{"compound": "a single Sb adatom on Cu(111)", "method": "transition-state theory on RPBE with r2SCAN+rVV10's prefactor", "remark": "the same calculation in r2SCAN+rVV10 missed its lab check on barriers; only a scale, as the barrier is under 3 kT", "jump rate per path along the easiest diffusion direction at 25 °C [s⁻¹]": 3.2e+11, "jump rate per path along the easiest diffusion direction at 100 °C [s⁻¹]": 4.4e+11, "jump rate per path along the easiest diffusion direction at 250 °C [s⁻¹]": 6.3e+11, "jump rate per path along the easiest diffusion direction at 400 °C [s⁻¹]": 7.7e+11}